Crystal & Symmetry & Case & Method & Remark & Result \\
\hline
clean a-Al$_2$O$_3$ slab & - & surface Al atom (bonded to 5 O; 2.4 Å below the adsorbate-free surface's top heavy atom) beside intact adsorbed PH3, coverage 0.90 per nm² & r2SCAN on r2SCAN+rVV10 geometries & one small patch, and a learned potential made the glass & initial-state Bader charge of Al (no core hole) 2.50 e; Bader charge of Al with the core hole (hole charge included) 2.96 e \\
AlN & - & Sc substituting for Al complexed with a vacant N site, charge +3 & r2SCAN & - & mean Bader charge on 2 Al atoms at 3.3 Å from the defect centre 2.40 e; mean Bader charge on 2 N atoms at 3.6 Å from the defect centre -2.39 e; N Bader charge (one atom, 5.1 Å from the defect center) -2.44 e \\
clean (110)-oriented NiAl surface & - & surface Al atom (bonded to 6 Ni and 2 Al, and to O of the adsorbate; 0.2 Å above the adsorbate-free surface's top heavy atom) beside intact adsorbed WOCl4, coverage 1.08 per nm² & r2SCAN on r2SCAN+rVV10 geometries & partly dissociated, with a bond stretched by over 18% & initial-state Bader charge of Al (no core hole) 1.83 e; Bader charge of Al with the core hole (hole charge included) 0.47 e \\
amorphous Al2O3 between W(110) electrodes with 6.2 more O per nm² & - & Al atom (bonded to 5 O at 1.81 to 1.95 Å; bonded to the added O; 3.0 Å into the amorphous Al2O3 from the electrode's outer plane) at interstitial O (1.3 Å outside the electrode's outer plane) in a stack & r2SCAN & one small model of the interface; the stack has a lower, rebuilt form & ground-state atoms-in-molecules (AIM) charge on Al 2.60 e; electron gain Δn at the core-hole site (bands within ~1 eV of E$_F$) 0.00 \\
Si0.5Ge0.5(100)-(2×1), with one Cl on each dimer atom & - & Al atom (in C4H10Al; bonded to 2 C, and to Cl of the surface) of reacted AlEt3 (split into C4H10AlCl (with Cl from the slab, with no bond to the surface) and C2H5 (on Si)), coverage 0.82 per nm² & r2SCAN on r2SCAN+rVV10 geometries & one random arrangement of the alloy; other products may be lower & initial-state Bader charge of Al (no core hole) 2.26 e; Bader charge of Al with the core hole (hole charge included) 2.26 e; Bader electron gain ΔN of the adsorbate in response to core ionization (overestimates the transferred charge) 0.39 \\
pristine Al(111) & - & surface Al atom (bonded to 7 Al, and to N of the adsorbate; level with the adsorbate-free surface's top heavy atom) beside the adsorbed product of the step N2H4 → NHNH2* + H* (N2H4 dissociates at a bond to H), coverage 0.91 per nm² & r2SCAN on r2SCAN+rVV10 geometries & the product may have lower forms & initial-state Bader charge of Al (no core hole) 0.31 e; Bader charge of Al with the core hole (hole charge included) -1.08 e \\
cubic Y$_2$O$_3$ & Ia$\bar{3}$ & Al substituting for Y complexed with a vacant O site, charge -2, on the Y site with 6 O at 2.25 to 2.33 Å, atom: Al with 2 O at 1.83 Å, part of the defect & r2SCAN & the vacancy's electrons may be shared out unevenly & ground-state partial charge on aluminum from Bader analysis 0.41 e \\
NH$_2$- and NH-covered beta-phase Si$_3$N$_4$(10$\bar{1}$0) (4.5 and 4.5 per nm², respectively) & - & Al atom (bonded to 2 C and Cl, and to N of the surface) of intact adsorbed AlMe2Cl, coverage 0.76 per nm² & r2SCAN on r2SCAN+rVV10 geometries & - & initial-state Bader charge of Al (no core hole) 2.33 e; Bader charge of Al with the core hole (hole charge included) 2.44 e; Bader electron gain ΔN of the adsorbate in response to core ionization (overestimates the transferred charge) 0.20 \\